- ordered CaOBr$_{0.5}$Cl$_{0.5}$ (space group C2/m): HSE06+D3(BJ) bulk modulus 32 GPa
- Mo$_4$Ni$_3$ (space group P6/mmm): PET-OMat-S (machine-learned potential) shear modulus (Hill average) 90.74 GPa, Young's modulus (Hill average) 241.5 GPa, elastic constant C11 365.3 GPa, elastic constant C12 213.1 GPa, elastic constant C13 128.8 GPa, elastic constant C33 471.2 GPa
- Ag$_2$PbO$_2$ (space group C2/c): r²SCAN shortest distance from Ag to its first shell of neighbours 2.095 Å, longest distance from Ag to its first shell of neighbours 2.097 Å
- Cd$_2$ZnSe$_3$ (space group Imm2): r²SCAN density 5.475 g/cm³, mean distance to the nearest neighbour 2.522 Å, lattice constant a 4.203 Å, lattice constant b 12.67 Å, lattice constant c 6.003 Å, mean distance from the Zn site to its 4 nearest neighbours 2.471 Å
- K3InBr4 (space group I4/mmm): LDA elastic constant C13 6.13 GPa, elastic constant C33 53.36 GPa, elastic constant C44 3.79 GPa, Poisson's ratio (Hill average) 0.323, longitudinal speed of sound in a polycrystal 3.096 km/s, transverse speed of sound in a polycrystal 1.583 km/s
- Au$_3$Sn$_2$In (space group P$\bar{6}$m2): HSEsol calculated band gap 0.00 eV
- NiSnO3 (space group R-3): r²SCAN magnetic moment 0.40 μB/atom
- Hf$_2$TiN (space group Cmmm): r²SCAN density of states within about 0.2 eV of the Fermi level 0.583 states/eV per atom, mean Fermi velocity 3.219 10⁵ m/s, Drude plasma energy (mean over directions) 3.561 eV, resistivity times mean free path, ρλ (mean over directions) 15.13 10⁻¹⁶ Ω m²
- Ti$_2$NbAu (space group Fm$\bar{3}$m): AM05 density of states within about 0.2 eV of the Fermi level 0.666 states/eV per atom, mean Fermi velocity 2.906 10⁵ m/s
- NaSrP (space group F-43m): rMGGAC (remark: doubtful) hole mass (harmonic mean over directions) 1.486 m_e
- Ca$_2$La$_2$Ir (space group P4/mmm): optB88-vdW volume 36.5 Å³/atom
- ordered In$_{0.5}$Ga$_{0.5}$SeI (space group Cm), +0.75% (010) biaxial strain: r2SCAN+D3(BJ) energy relative to the unstrained cell 0.343 meV/atom, mean in-plane stress, positive in tension 0.209 GPa
- Ga$_2$AlP$_2$Sb (space group I$\bar{4}$m2), at 4.5 GPa: r²SCAN lowest optical phonon at the zone centre (negative if imaginary) 63.45 cm⁻¹, mean lattice thermal conductivity at 300 K 25.21 W/(m K), lattice thermal conductivity across the c axis at 300 K 29.12 W/(m K), mean lattice thermal conductivity at 300 K with a single isotope of each element 25.74 W/(m K)
- Al$_3$B$_3$As$_4$Sb$_2$ (space group P3m1): HSE calculated band gap 0.00 eV
- KBa$_2$AsO$_5$ (space group Immm): evGW@r2SCAN calculated smallest direct gap 4.749 eV
- ordered ZnS$_{0.25}$Se$_{0.5}$Te$_{0.25}$ (space group Pmm2), shear strain of +3.6% between the [100] and [010] directions: GGA-PBEsol energy relative to the unstrained cell 1.687 meV/atom, shear stress 0.658 GPa
- CuSc$_2$O (space group R3m), -3% (0001) biaxial strain: r2SCAN+rVV10 volume 13.9 Å³/atom
- Ta2NbMo3 (space group R-3m), on the lattice of Hf2NbMo3: HSEsol+SOC calculated band gap 0.00 eV
- Rb$_2$LiRhBr$_6$ (space group P$\bar{3}$m1): HSE volume 31.4 Å³/atom
- Lu$_2$Ge$_2$O$_7$ (space group C2/m): LDA (remark: doubtful) hole mass (harmonic mean over directions) 2.588 m_e
- HfAl2Si (space group I-4m2): r²SCAN formation energy -0.38 eV/atom
- ReB$_3$ (space group R$\bar{3}$m): PET-MAD-S 1.6 (machine-learned potential) formation energy -0.13 eV/atom
- ordered TiPdGe$_{0.5}$Si$_{0.5}$ (space group R3m): PET-OMat-S (machine-learned potential) (remark: without LO-TO splitting) highest zone-center phonon 308 cm-1
- BeCd$_4$S$_5$ (space group I$\bar{4}$), at 2 GPa: r²SCAN calculated band gap 2.12 eV
- AuAlSeS (space group P2): LAK (remark: doubtful: it includes the strain energy of another functional's geometry) formation energy -0.70 eV/atom
- TiIrRhCu (space group F$\bar{4}$3m): HSE12s volume 13.5 Å³/atom
- ZrSnS$_3$Se (space group C2/m): GGA-PBEsol shear modulus (Hill average) 21.75 GPa, Young's modulus (Hill average) 54.52 GPa, Poisson's ratio (Hill average) 0.253, longitudinal speed of sound in a polycrystal 3.828 km/s, transverse speed of sound in a polycrystal 2.201 km/s, elastic Debye temperature 253.2 K
- Ru2Ga3 (space group I4/mmm), -0.75% uniaxial strain along [100]: GGA-PBEsol density of states within about 0.2 eV of the Fermi level 0.415 states/eV per atom, energy relative to the unstrained cell 0.564 meV/atom, uniaxial stress, positive in tension -1.748 GPa
- YInOSe$_2$ (space group P4/nmm): r²SCAN (remark: without LO-TO splitting) highest zone-center phonon 491 cm-1
- ZrNbAl$_4$ (space group F$\bar{4}$3m): GGA-PBEsol density of states within about 0.2 eV of the Fermi level 0.382 states/eV per atom, shear modulus (Hill average) 97.35 GPa, Young's modulus (Hill average) 234.8 GPa, elastic constant C11 271.3 GPa, elastic constant C12 64.17 GPa, elastic constant C44 93.41 GPa
- SrHfPdAs2 (space group No. 119), with the lattice vectors of SrHfNiAs2: HISS calculated band gap 0.48 eV
- Na$_2$TiTeO$_6$ (space group R3): AM05+U mean electronic relative permittivity 3.664, long-wavelength refractive index (mean over directions) 1.914, birefringence (extraordinary less ordinary index) -0.355